N12-SX predicts that the (001) surface of manganese dioxide (MnO₂) (space group No. 227) (8.0 Å thick film) (remark: not the ground state) has an electron affinity χ of 5.34 eV. In experiments on MnO2 (β, P42/mnm), the electron affinity is 5.29 eV (pyrolytic, n-type, high vacuum after heat treatment).
HSE06 predicts that the (112̄0) surface of strontium indium nitride (SrIn₂N₂) (space group No. 194) (3.5 Å thick film) has an electron affinity χ of 1.94 eV.
HISS gives the (010) surface of yttrium copper oxide (Y₂Cu₂O₅) (space group No. 12) (5.8 Å thick film) (remark: doubtful: this k-mesh is coarse for a metal) an electron affinity χ of 4.12 eV.
r2SCAN predicts that the (11-20) surface of Ga4BP5 (space group R3m) (5.6 Å film) has an electron affinity χ of 4.79 eV.